Computed values

Rb2GeTeO6 (R3, No. 146) by hybrid DFT (HSE06) => calculated band gap 4.58 eV
Ca7Ce8Re8AgH48 (F-43m) by hybrid DFT (HSE06) => calculated band gap 0.46 eV
Ti2GeO6 (P42/mnm, No. 136), spin-unpolarized by DFT (r2SCAN) => calculated band gap 1.77 eV
BaYCuTe3 (Cmcm, No. 63) by hybrid DFT (HSE06) => calculated band gap 1.22 eV
Ca4BiBr5 (Cmmm) by hybrid DFT (HSE06) => calculated band gap 2.34 eV
WN2 (P6422) by G0W0 with spin-orbit coupling => calculated band gap 1.60 eV
Li2Cr2O7 (C2/c, No. 15) by DD-r²SCANH => calculated band gap 5.28 eV
NaBiO2 (C2/c, No. 15) by hybrid DFT (HSE06) => calculated band gap 2.00 eV